amorphous Al2O3 with 7.2 OH/nm², reaction O-H* + GaCl3 → O-GaCl2* + HCl at a full inhibitor layer of aniline (bound by aniline + OH* → C6H6N* + H2O; 4.5 per nm²), 1.11 nm² surface unit cell, gas-phase pressure of 10 Pa by transition-state theory on HSE06-D3(BJ)//r²SCAN+rVV10 (remark: not checked against measurements; from a constrained structure, not a true saddle; one patch of a glass that a learned potential made; the slab has a lower form; the top may be a constrained point on the way into the layer; with estimated vibrations) -> log₁₀ of the net reaction rate per surface site (s⁻¹) at 150 °C, side reactions ignored -13.5, log₁₀ of the net reaction rate per surface site (s⁻¹) at 250 °C, side reactions ignored -11.4, log₁₀ of the net reaction rate per surface site (s⁻¹) at 350 °C, side reactions ignored -9.9
amorphous TiO2 surface with an OH density of 4.1 nm⁻² and chemisorbed O-Ru(C6H6)(chd·H)* formed when Ru(C6H6)(chd) reacts at O-H* with H transferred to the chd ligand, reaction Ru(C6H6)(chd·H)* + H2 → RuH(C6H6)* + chd·H2, 1.46 nm² surface unit cell, gas-phase pressure of 10 Pa by transition-state theory on rev-vdW-DF2//r²SCAN+rVV10 (remark: not checked against measurements; a lower path may exist; one patch of a glass that a learned potential made) -> log₁₀ of the net reaction rate per surface site (s⁻¹) at 150 °C, side reactions ignored -7.7, log₁₀ of the net reaction rate per surface site (s⁻¹) at 250 °C, side reactions ignored -5.3, log₁₀ of the net reaction rate per surface site (s⁻¹) at 350 °C, side reactions ignored -3.6, log₁₀ of the net reaction rate per surface site (s⁻¹) at 450 °C, side reactions ignored -2.4
amorphous Si3N4 with surface densities of 4.3 NH2 and 4.3 NH per nm², reaction [C8H17O3P]H* + MoO2Cl2 → [C8H17O3P]MoO2Cl* + HCl at a full inhibitor layer of octylphosphonic acid (bound by OctPO3H2 + NH2* → PC8H18O3* + NH3; 4.3 per nm²), less one molecule per cell,, 1.16 nm² surface unit cell, gas-phase pressure of 10 Pa by transition-state theory on optB88-vdW//r²SCAN+rVV10 (remark: not checked against measurements; a chelated product may be lower; an unconfirmed saddle; its edge-sharing tetrahedra may be unusually reactive; one patch of a glass that a learned potential made; the reference layer relaxed to a lower form; the separated products may be too high; the slab has a lower form; with estimated vibrations) -> log₁₀ of the net reaction rate per surface site (s⁻¹) at 250 °C, side reactions ignored -0.6, log₁₀ of the net reaction rate per surface site (s⁻¹) at 400 °C, side reactions ignored -0.6, log₁₀ of the net reaction rate per surface site (s⁻¹) at 550 °C, side reactions ignored -0.7
clean W(110), reaction [C4H9S]* + W(CO)6 → [C4H9S]W(CO)5* + CO at a full inhibitor layer of butanethiol (bound by BuSH → C4H9S* + ½ H2; 6.1 per nm²), less one molecule per cell,, 1.48 nm² surface unit cell, gas-phase pressure of 10 Pa by transition-state theory on rev-vdW-DF2//r²SCAN+rVV10 (remark: not checked against measurements; from a constrained structure, not a true saddle; the reference layer relaxed to a lower form; the top may be a constrained point on the way into the layer; with estimated vibrations) -> log₁₀ of the net reaction rate per surface site (s⁻¹) at 150 °C, side reactions ignored -23.7, log₁₀ of the net reaction rate per surface site (s⁻¹) at 250 °C, side reactions ignored -19.9, log₁₀ of the net reaction rate per surface site (s⁻¹) at 350 °C, side reactions ignored -17.2
amorphous HfO2 with 6.7 OH/nm², reaction O-H* + MoCl5 → O-MoCl4* + HCl at a full inhibitor layer of trimethoxy(propyl)silane (bound by Si(nPr)(OMe)3 + H* → SiC5H13O2* + CH4O; 2.5 per nm²), 1.19 nm² surface unit cell, gas-phase pressure of 10 Pa by transition-state theory on HSE06-D3(BJ)//r²SCAN+rVV10 (remark: not checked against measurements; from a constrained structure, not a true saddle; its electronic state is in doubt; one patch of a glass that a learned potential made; other bonds change too; the true top may be higher; with estimated vibrations) -> log₁₀ of the net reaction rate per surface site (s⁻¹) at 250 °C, side reactions ignored -12.3, log₁₀ of the net reaction rate per surface site (s⁻¹) at 400 °C, side reactions ignored -10.0, log₁₀ of the net reaction rate per surface site (s⁻¹) at 550 °C, side reactions ignored -8.5
clean (100) surface of TiN, reaction [C6H6N]* + CCTBA → [C6H6N]Co2(CO)5(C6H10)* + CO (CCTBA = dicobalt hexacarbonyl tert-butylacetylene) at a full inhibitor layer of aniline (bound by aniline → C6H6N* + ½ H2; 4.5 per nm²), 1.78 nm² surface unit cell, gas-phase pressure of 10 Pa by transition-state theory on rev-vdW-DF2//r²SCAN+rVV10 (remark: not checked against measurements; from a constrained structure, not a true saddle; the final products' energy is unknown; with estimated vibrations) -> log₁₀ of the net reaction rate per surface site (s⁻¹) at 150 °C, side reactions ignored -68.2, log₁₀ of the net reaction rate per surface site (s⁻¹) at 250 °C, side reactions ignored -55.6, log₁₀ of the net reaction rate per surface site (s⁻¹) at 350 °C, side reactions ignored -47.0
clean Cu(111), reaction AlHMe2 → AlMe2* + H* (AlHMe2 = hydridodimethylaluminium) at a full inhibitor layer of butanethiol (bound by BuSH → C4H9S* + ½ H2; 6.1 per nm²), 1.48 nm² surface unit cell, gas-phase pressure of 10 Pa by transition-state theory on r²SCAN+rVV10 (remark: not checked against measurements; assumes that the H is carried off; from a constrained structure, not a true saddle; the top may be a constrained point on the way into the layer; with estimated vibrations) -> log₁₀ of the net reaction rate per surface site (s⁻¹) at 150 °C, side reactions ignored -22.4, log₁₀ of the net reaction rate per surface site (s⁻¹) at 250 °C, side reactions ignored -18.0, log₁₀ of the net reaction rate per surface site (s⁻¹) at 350 °C, side reactions ignored -15.1
α-cristobalite SiO2(101) slab terminated with NH2 at 4.9 groups/nm², reaction N-H* + HfCp(NMe2)3 → N-Hf(C5H5)(NMe2)2* + HNMe2 (HfCp(NMe2)3 = (cyclopentadienyl)tris(dimethylamido)hafnium), 1.63 nm² surface unit cell, gas-phase pressure of 10 Pa by transition-state theory on optB88-vdW//r²SCAN+rVV10 (remark: r2SCAN+rVV10 missed its lab check on sticking probabilities; the slab has a lower form; the surface is metastable, as it has a lower form) -> log₁₀ of the net reaction rate per surface site (s⁻¹) at 150 °C, side reactions ignored 1.5, log₁₀ of the net reaction rate per surface site (s⁻¹) at 250 °C, side reactions ignored 0.4, log₁₀ of the net reaction rate per surface site (s⁻¹) at 350 °C, side reactions ignored -0.3, log₁₀ of the net reaction rate per surface site (s⁻¹) at 450 °C, side reactions ignored -0.8